Computed values

crystal & case & theory & remark & binding energy to the surface (negative if bound) [eV] \\
\hline
HF adsorbed on Ru(0001)-(2×2)-O with 0.25 ML O in hcp hollows & intact molecule, surface coverage 0.99 nm^-2 & vdW-DF2 & not checked against measurements & -0.34 \\